First-principles data

Formula	Symmetry	System	Method	Remark	Result
HgBi<sub>2</sub>	P2<sub>1</sub>/c	fixed RhBi<sub>2</sub> cell	revPBE	-	density of electronic states g(E) within roughly 0.4 eV on either side of the Fermi level 0.488 states/eV per atom
Sr<sub>4</sub>PdPb	Pmn2<sub>1</sub>	-2.4% [010] uniaxial strain	PBE	-	density of electronic states g(E) within roughly 0.4 eV on either side of the Fermi level 0.596 states/eV per atom; elastic strain energy 1.637 meV per atom; axial stress under uniaxial loading (tensile positive) -0.592 GPa
Hg<sub>3</sub>Zn<sub>3</sub>SeTe<sub>5</sub>	P3m1	biaxial ε<sub>∥</sub> = +1.5%, (0001) plane	MS2	-	calculated band gap E<sub>g</sub> 0.00 eV
GaAl<sub>2</sub>N<sub>2</sub>P	P2<sub>1</sub>	+3% [100] uniaxial strain	PET-OMAD-S (machine-learned potential)	-	elastic strain energy 7.893 meV per atom; axial stress under uniaxial loading (tensile positive) 6.437 GPa
BaAg<sub>5</sub>	P6/mmm	-	PBEsol	-	density of electronic states g(E) within roughly 0.2 eV on either side of the Fermi level 0.492 states/eV per atom
Ga<sub>7</sub>PAs<sub>6</sub>	R3m	-	r2SCAN	-	calculated lowest direct band-gap energy E<sub>dir</sub> 0.776 eV
Sn<sub>2</sub>NS	P4/mmm	-	rSCAN	doubtful	average Fermi velocity 5.175 10⁵ m/s
Mn2SeTe	P-4m2	on the lattice of Cd2SeTe	PBE	-	min. optical phonon freq. at Γ (imag. as negative) 66.76 1/cm